Calculations on a (010)-oriented surface of monoclinic Ba2PdPH (space group P21/m, no. 11) (film 8.8 angstroms in thickness) with DFT-HSE06 yield a VBM depth below vacuum of 2.86 eV.
With HISS, we obtain for the (10-10) surface of Cs3F2Cl (space group P-3m1) (3.8 Å film) a VBM depth below vacuum of 6.80 eV.
With SOGGA, we obtain for a (11-20)-oriented surface of trigonal ordered InP0.75As0.25 (space group P3m1, no. 156) (film 10.5 angstroms in thickness) a VBM depth below vacuum of 5.15 eV.
Calculations on a (001)-oriented surface of orthorhombic lithium superoxide (LiO2) (space group Pbca, no. 61) (film 3.7 angstroms in thickness) with DFT-PBEsol yield a VBM depth below vacuum of 6.02 eV.
Calculations on a (11-20)-oriented surface of rhombohedral CdInSbSe (space group R3m, no. 160) (film 13.4 angstroms in thickness) with HSEsol yield a VBM depth below vacuum of 5.33 eV.
Calculations on a (10-10)-oriented surface of trigonal NaIrS2 (space group P-3m1, no. 164) (film 15.7 angstroms in thickness) with DFT-PBEsol yield a VBM depth below vacuum of 4.44 eV.
Calculations on a two-dimensional (2D) nanosheet of trigonal BiSF (space group P3m1, no. 156) (1 ML) with r2SCAN+D3(BJ) (remark: doubtful) yield a VBM depth below vacuum of 7.31 eV.
With MS0, we obtain for a (100)-oriented surface of orthorhombic Ca2MgAsSb (space group Cmc21, no. 36) (film 8.8 angstroms in thickness) a VBM depth below vacuum of 3.81 eV.
Calculations on a two-dimensional (2D) nanosheet of orthorhombic MoSSe (space group Pnnm, no. 58) (1 ML) with MVS yield a VBM depth below vacuum of 6.00 eV.
With PBEsol+D3(BJ), we obtain for a two-dimensional (2D) nanosheet of monoclinic magnesium metagermanate (MgGeO3) (space group P21/m, no. 11) (2 monolayers) a VBM depth below vacuum of 7.77 eV.
With DFT-HSE06, we obtain for a (100)-oriented surface of orthorhombic Sr2ZnPBi (space group Cmc21, no. 36) (film 8.8 angstroms in thickness) a VBM depth below vacuum of 3.68 eV.
Calculations on the (010) surface of ZnInNO (space group Pmc21) (5.8 Å film) with DFT-HSE06 (remark: doubtful: the cells may differ in a second way, such as a distortion that only some of them made, so their differences needn't come from the stated change) yield a VBM depth below vacuum of 5.91 eV.
With DFT-PBEsol, we obtain for a (10-10)-oriented surface of trigonal Zn6Se5Te (space group P31m, no. 157) (film 6.0 angstroms in thickness) a VBM depth below vacuum of 5.76 eV.
Calculations on a (010)-oriented surface of monoclinic ordered Sr0.2Ca0.8O (space group C2/m, no. 12) (film 3.4 angstroms in thickness) with r2SCAN+D3(BJ)-ATM yield a VBM depth below vacuum of 3.77 eV.
Calculations on a two-dimensional (2D) nanosheet of monoclinic TiSn4S8Se2 (space group C2/m, no. 12) (2 monolayers) with HSE06+D3(BJ) yield a VBM depth below vacuum of 6.61 eV.
With GAM, we obtain for a (101)-oriented surface of tetragonal Tl2SeBr6 (space group I4/m, no. 87) (film 11.8 angstroms in thickness) a VBM depth below vacuum of 6.46 eV.
Calculations on oxygen replacing fluorine (O(F)) (site 6 of 6) in a sheet of CuV2F12 (dopant: O, 8.33%) with HISS (remark: doubtful) yield a VBM depth below vacuum of 10.31 eV.
Calculations on a two-dimensional (2D) nanosheet of rhombohedral Li2TeI6 (space group R-3, no. 148) (2 monolayers) with HSE12s yield a VBM depth below vacuum of 6.90 eV.
With DFT-HSE06, we obtain for a slab cut parallel to the (110) plane of Sn3AsTe2 (≈12-Å-thick layer with the outermost Sn substituted by Hf, indices in the ordered crystal's lattice basis) a VBM depth below vacuum of 3.88 eV.
With HSEsol, we obtain for a (11-20)-oriented surface of trigonal LaIrSbO6 (space group P312, no. 149) (film 5.3 angstroms in thickness) (remark: doubtful: this k-mesh is coarse for a metal) a VBM depth below vacuum of 6.64 eV.
With r2SCAN+rVV10, we obtain for a (110)-oriented surface of monoclinic Ag2Cu3F8 (space group C2/m, no. 12) (film 5.1 angstroms in thickness) a VBM depth below vacuum of 6.47 eV.
Calculations on a two-dimensional (2D) nanosheet of germanium monosulfide (GeS) with optPBE-vdW (remark: doubtful) yield a VBM depth below vacuum of 6.69 eV.
With DFT-PBEsol, we obtain for a (010)-oriented surface of monoclinic Ca5As4P4 (space group C2/m, no. 12) (film 12.1 angstroms in thickness) a VBM depth below vacuum of 3.73 eV.
With PBEsol+D3(BJ), we obtain for a (001)-oriented surface of monoclinic barium tellurate (BaTeO4) (space group P21/c, no. 14) (film 6.8 angstroms in thickness) a VBM depth below vacuum of 5.18 eV.